DFT results

Crystal  Case  Method  Remark  Result
the transition state of the gas-phase ligand exchange Ir(acac)(CO)2 + Al(CH3)2Cl → IrCl(CO)2 + Al(acac)(CH3)2  singlet path, step 1 of 2; acac: acetylacetonate  ωB97X-D3(BJ)  -  distance between the Al and O atoms that become bonded in the reaction 1.87 Å; Mayer bond order of the Al–O bond formed in the reaction 0.56
intermediate of the gas-phase ligand exchange Al(CH3CH(CH3)O)(CH3)2 + AlCl3 → Al(CH3)2Cl + Al(CH3CH(CH3)O)Cl2  singlet, with both the old and the new bonds  ωB97X-D3(BJ)  -  Al–O distance (bond broken in the reaction) 1.86 Å; Mayer bond order (MBO) of the Al–O bond cleaved during the reaction 0.61; Al–Cl distance (bond broken in the reaction) 2.23 Å; Mayer bond order (MBO) of the Al–Cl bond cleaved during the reaction 0.77; distance between the Al and Cl atoms that become bonded in the reaction 2.35 Å; Mayer bond order of the Al–Cl bond formed in the reaction 0.54
first intermediate in the aqueous cleavage of the Al-O bond of Al(OH)2(H2O)-OSi(OH)3 (a cluster model of a silicate of Al) by HO2⁻ (keeping its O-O bond)  3 further explicit waters, etchant at 1 mol/L, a path on which the metal first binds the new group; at this point: with the bond whole and a new group other than water on the metal  B3LYP-D4/C-PCM  -  Al–O distance to the leaving group 1.748 Å
gas-phase reaction Al(CH3CH(CH3)O)(CH3)2 + Si(OH)2(OSiH3)2 → Al(OSi(OH)(OSiH3)2)(CH3)2 + CH3CH(CH3)OH  second reactant: a molecular model of a geminal silanol; surface modeled: silica  ωB97X-D3(BJ)  the new group bends back onto the metal, which a surface may not allow  r(Al–O) for the bond formed in the first product 1.73 Å; Al-O Mayer BO (bond formed, product 1) 1.01; Hirshfeld stockholder charge on the first product's aluminum atom 0.56 e
intermediate of the gas-phase reaction Al(CH3CH(CH3)O)(CH3)2 + cyclo[OSiH2OSiH2OSiH2] → Al(OSiH2OSiH2OSiH2OCH(CH3)2)(CH3)2  singlet, with both the old and the new bonds; second reactant: a molecular model of a siloxane ring of three Si; surface modeled: silica  ωB97X-D3(BJ)  -  Al–O distance (bond broken in the reaction) 1.81 Å; Mayer bond order (MBO) of the Al–O bond cleaved during the reaction 0.68; Si–O distance (bond broken in the reaction) 1.77 Å; Mayer bond order (MBO) of the Si–O bond cleaved during the reaction 0.76; distance between the Al and O atoms that become bonded in the reaction 1.90 Å; Mayer bond order of the Al–O bond formed in the reaction 0.55
first intermediate in the aqueous cleavage of the Al-O bond of Al(OH)2(H2O)-OSi(OH)3 (a cluster model of a silicate of Al) by NH3  3 further explicit waters, etchant at 1 mol/L, a path on which the metal first binds the new group; at this point: with the bond whole and a new group other than water on the metal  B3LYP-D4/C-PCM  -  Al–O distance to the leaving group 1.734 Å; new-bond length d(Al–N) 1.939 Å; entering group–reaction centre–leaving group bond angle 107 °
product complex of the gas-phase ligand exchange Co(acac)2 + AlH3 → CoH(acac) + AlH2(acac)  quartet; acac: acetylacetonate  ωB97X-D3(BJ)  -  distance between the Al and O atoms that become bonded in the reaction 1.83 Å; Mayer bond order of the Al–O bond formed in the reaction 1.42
second intermediate in the aqueous cleavage of the Al-O bond of Al(OH)2(H2O)-OSi(OH)3 (a cluster model of a silicate of Al) by H2O2 (keeping its O-O bond)  3 further explicit waters, etchant at 1 mol/L, a path on which the metal first binds the new group; at this point: with the bond whole and a new group other than water on the metal  B3LYP-D4/C-PCM  -  Al–O distance to the leaving group 1.761 Å
the first transition state in the aqueous cleavage of the Al-O bond of Al(OH)2(H2O)-OSi(OH)3 (a cluster model of a silicate of Al) by Cl⁻  3 further explicit waters, etchant at 1 mol/L, a path on which the metal first binds the new group; at this point: Al-Cl forms and H transfer  B3LYP-D4/C-PCM  -  Al–O distance to the leaving group 1.904 Å; imaginary frequency magnitude 568 cm-1; length of the partially formed Al-Cl bond 2.626 Å; attack angle relative to the bond to the leaving group 179 °
third transition state in the aqueous cleavage of the Al-O bond of Al(OH)2(H2O)-OSi(OH)3 (a cluster model of a silicate of Al) by oxalic acid  3 further explicit waters, etchant at 1 mol/L, a path on which the metal first binds the new group; at this point: H transfer  B3LYP-D4/C-PCM  -  Al–O distance to the leaving group 1.891 Å; imaginary frequency magnitude 402 cm-1
third transition state in the aqueous cleavage of the Al-O bond of Al(OH)2(H2O)-OSi(OH)3 (a cluster model of a silicate of Al) by F⁻  3 further explicit waters, etchant at 1 mol/L, a path on which the metal first binds the new group; at this point: Al-O breaks  B3LYP-D4/C-PCM  -  Al–O distance to the leaving group 2.557 Å; imaginary frequency magnitude 68 cm-1
the gas-phase ligand exchange Pt(acac)2 + AlH(CH3)2 → PtH(acac) + Al(acac)(CH3)2  acac: acetylacetonate  ωB97X-D3(BJ)  -  length of the newly formed Al–O bond in the second product 1.85 Å; Mayer bond order of the new Al-O bond in the second product 1.34; Hirshfeld charge on Al in the second product 0.50 e